crystal & space group & system & theory & remark & largest displacement magnitude among host-lattice atoms [angstrom] \\
\hline
Pt4GeSi3 & Pm & neutral C interstitial, 32-atom cell & PBEsol & - & 0.771 \\
Al1 Ga5 N6 & #8 & neutral interstitial Cu, supercell size: 36 atoms & PBE & - & 0.146 \\
C1 Re2 & #194 & neutral interstitial H, supercell size: 24 atoms & r²SCAN & - & 0.025 \\
spinel cadmium indate & #227 & neutral Cd self-interstitial, supercell size: 28 atoms & PBEsol & - & 1.673 \\
H2 Li1 N1 & #5 & neutral N-site vacancy, supercell size: 32 atoms & r²SCAN & - & 1.265 \\
β-TiCl3 & P63/mcm & neutral Ti interstitial, 24-atom cell & PBE+D3(BJ) & - & 0.192 \\
Co4 Ni1 Si10 & #12 & neutral Ni self-interstitial, supercell size: 45 atoms & LDA & - & 0.170 \\
rocksalt vanadium carbide & - & neutral interstitial N, supercell size: 32 atoms & PBEsol & - & 0.284 \\
boron nitride & #187 & neutral B self-interstitial, supercell size: 48 atoms & rVV10 & - & 0.570 \\
GaAl3O6 & R3 & neutral Li interstitial, 40-atom cell & PBEsol & - & 0.291 \\
As3 B1 Ga1 In1 & #156 & neutral Ga self-interstitial, supercell size: 24 atoms & PBEsol & - & 3.007 \\
Bi2 Mo3 Zr3 & #155 & neutral interstitial C, supercell size: 32 atoms & PBE & - & 0.274 \\
rocksalt hafnium nitride & #225 & neutral interstitial B, supercell size: 54 atoms & r²SCAN & - & 1.534 \\
Ge3 Si2 Sn1 & #1 & neutral Sn self-interstitial, supercell size: 24 atoms & PBEsol & doubtful: the result may have an error that comes from the set-up or the analysis & 4.031 \\
rhombohedral barium titanate & - & neutral Ti self-interstitial, supercell size: 35 atoms & PBE & - & 0.652 \\
CsCl-type ruthenium monosilicide & - & neutral interstitial B, supercell size: 32 atoms & PBEsol & - & 0.391 \\